Simulation summary

| compound | case | functional | remark | result |
|---|---|---|---|---|
| a free-standing (111) film of 3 cation layers cut from polar orthorhombic (Pca21) HfO2 | polar axis c, with 1 × (OH⁻ added on the positive face and H⁺ added on the negative face) per 45 Å² cell | HSE06 on r2SCAN+rVV10 geometries | not checked against measurements; sensitive to the arrangement of H; the k-mesh can miss a band edge | E_vac − E_CBM(bulk) at the positive polar face 1.62 eV; bulk-referenced electron affinity (negative polarization face) 1.20 eV |
| substrate-free ZrO2 film 8 cation layers thick, cut parallel to the (112) plane of the tetragonal P42/nmc crystal | indexing cell: 3.6 × 3.6 × 5.2 Å, surface substitution: O → 2 F, count on each face: 1 per 37 Å² cell | one-shot HSE06 on r2SCAN+rVV10 orbitals and geometries | not checked against measurements; it may have no barrier to the lower form; only metastable; the k-mesh can miss a band edge | electron affinity (EA) based on the bulk conduction band edge, averaged over the top and bottom surfaces 3.73 eV |
| free-standing slab model of the anatase (I41/amd) TiO2 (100) surface containing 12 cation layers | clean slab | one-shot HSE06 on r2SCAN+rVV10 orbitals and geometries | not checked against measurements; one-shot gaps come out too wide in this compound; the k-mesh can miss a band edge | E_vac − E_CBM(bulk) at the surface with the higher vacuum level 4.06 eV; EA (bulk band edge, lower-vacuum-level surface) 4.04 eV |
| substrate-free Hf0.5Zr0.5O2 film 8 cation layers thick, cut parallel to the (100) plane of the tetragonal P42/nmc crystal | top and bottom each with 3 replacement(s) of one O by 2 F per 37 Å² cell, alternating atomic layers of Hf and Zr, (hkl) in the 3.6 × 3.6 × 5.2 Å setting | one-shot HSE06 on r2SCAN+rVV10 orbitals and geometries | not checked against measurements; it may have no barrier to the lower form; only metastable; the k-mesh can miss a band edge | E_vac − E_CBM(bulk) at the surface with the higher vacuum level 4.63 eV; EA (bulk band edge, lower-vacuum-level surface) 3.98 eV |
| a free-standing (110) film of 4 cation layers cut from rutile (P42/mnm) SnO2 | at -2% biaxial strain, bare | r2SCAN+rVV10 | not checked against measurements; the k-mesh can miss a band edge | electron affinity (EA) based on the bulk conduction band edge, averaged over the top and bottom surfaces 6.47 eV |